First-principles data

At the rev-vdW-DF2//r2SCAN+rVV10 level, the reaction OH* + PhSH → SPh* + H2O (PhSH = benzenethiol) on amorphous SiO2 with 4.1 OH per 100 Å² of surface (1.45 nm² cell) (remark: not checked against measurements; one patch of a glass that a learned potential made; the slab has a lower form) shows a reaction energy (from the separated reactants to the adsorbed products) of -0.01 eV, a reaction energy (from the separated reactants to the separated products) of 0.22 eV and a desorption energy of the gaseous product of 0.23 eV. According to r2SCAN+rVV10//rev-vdW-DF2, the reaction cyclo[CH(SiCl3)CHCHCHCH]* → cyclo[CH(SiCl2)CHCHCHCH]* + Cl* on Co/Si-terminated CoSi2(110) (remark: not checked against measurements) has a reaction energy (each species adsorbed separately) of -0.94 eV. At the r2SCAN+rVV10//rev-vdW-DF2 level, the reaction CH3C* → CH2C* + H* on Si-terminated MnP-type RhSi(011) (axes b < a < c) (remark: not checked against measurements) shows a reaction energy (each species adsorbed separately) of -0.19 eV. According to r2SCAN+rVV10, the reaction SiH3* + H* → SiH2* + H2(g) (elimination from an adsorbed fragment; the group's H leaves with the other site's H, and its Si atom bonds to that site) at an atom of a step's edge and the lower terrace's nearest (C-SiH3 and Si-H) on H-covered 4H-SiC(0001) with bilayer steps, apart from the reacting sites (2.62 nm² cell) (remark: not checked against measurements) has a reaction energy (to the separated products) of 0.72 eV, a reaction energy (to the adsorbed products, before desorption) of 0.69 eV and a desorption energy of the gaseous product of 0.03 eV. According to HSE06-D3(BJ)//r2SCAN+rVV10 with a CCSD(T) cluster correction, the reaction H* + H* → H2(g) (recombinative desorption) at the two atoms of one dimer (Si-H and Si-H) on otherwise Cl-terminated Si(001)-(2×1) (2.36 nm² cell) (remark: not checked against measurements) has a reaction energy (to the separated products) of 2.25 eV, a reaction energy (to the adsorbed products, before desorption) of 2.17 eV and a desorption energy of the gaseous product of 0.08 eV. At the RPBE//rev-vdW-DF2 level, decomposition of adsorbed CH3C(C)C(C)(CH3)O to adsorbed CH3C(C)C(CH3)O and adsorbed atomic carbon on the Ru(0001) surface (remark: not checked against measurements) shows a reaction energy (each species adsorbed separately) of -0.74 eV. At the optB88-vdW//rev-vdW-DF2 level, the reaction RhO(EtCp)* → RhO* + (EtCp)* on Rh(111) (remark: this method puts whole depositions too far uphill) shows a reaction energy (each species adsorbed separately) of 0.28 eV. According to RPBE//r2SCAN+rVV10, the reaction CHO2* → H* + CO2 at a full inhibitor layer of HCOOH (bound by HCOOH → CHO2* + ½ H2; 5.6 per nm²) on clean TiN(100) (1.78 nm² cell) (remark: r2SCAN+rVV10 missed its lab check on layers' densities and losses) has a reaction energy (to the adsorbed products) of 1.82 eV, a reaction energy (to the separated products) of 1.85 eV and a desorption energy of the gaseous product of 0.03 eV.